A (010) slab of bismuth niobate (BiNbO4) [C2/c] (11.2 Å film) was studied in DFT (r2SCAN), where its ionisation energy equals 7.56 eV.
Within hybrid DFT (HSE06), a (11-20) slab of Al4N2PAs [P3m1] (3.5 Å film) is found to have an ionisation energy of 6.20 eV.
A nanosheet of InGeTe3 [P-31m] (2 layers) was studied in HSE06+D3(BJ), where its ionisation energy equals 5.66 eV.
A (11-20) slab of CdBeSSe [P3m1] (9.5 Å film) was studied in r2SCAN+rVV10, where its ionisation energy equals 5.64 eV.
A (001) slab of HfBaSe3 [Cmcm] (7.8 Å film) was studied in hybrid DFT (HSE06), where its ionisation energy equals 4.93 eV.
A sheet of PtTe2 [P63mc] (1 layer) was studied in DFT (LDA), where its ionisation energy equals 4.91 eV.
A (100) slab of Sr3BaSb2O [I4mm] (9.9 Å film) was studied in HISS, where its ionisation energy equals 2.76 eV.
Within PBEsol+D3, a neutral Te-on-S antisite (site 1 of 2) in a sheet of In4S2Se3Te (20-atom cell) (remark: doubtful) is found to have an ionisation energy of 5.54 eV.